Simulation summary

[r2SCAN] CoCrN₂ in I-42d: interband contribution to ε_2 at 0.5 eV = 17, interband contribution to ε_2 at 0.75 eV = 20, interband contribution to ε_2 at 1 eV = 27, interband contribution to ε_2 at 1.25 eV = 33, interband contribution to ε_2 at 1.5 eV = 24, interband contribution to ε_2 at 2 eV = 14
[r2SCAN] Rh5IrIn6 in P2/m: real relative permittivity (n² − k²) at 633 nm = 0.55, imaginary part of the dielectric function at 633 nm = 15